Computed values

## hydroxylated α-Al₂O₃ (0001) facet with bridge-bonded OH at a surface concentration of 15.3/nm², O atom (in C5O5W; bonded to C; 5.6 Å above the adsorbate-free surface's top heavy atom) of the adsorbed product of the step W(CO)6 → W(CO)5* + CO, coverage 0.73 per nm²
r2SCAN+rVV10 results
remark: the product may have lower forms
d(O–C): 1.15 angstrom

## clean diamond(100) in the symmetric-dimer (2×1) structure, O atom (in CH3O; bonded to C, and to C of the surface) of reacted MeOH (split into CH3O (on C) and H (on C)), coverage 0.99 per nm²
r2SCAN+rVV10 results
remark: other products may be lower
d(O–C): 1.42 angstrom
r(O_ads–C_surf): 1.39 angstrom
z coordinate relative to the highest non-hydrogen atom of the slab without adsorbate: 1.4 angstrom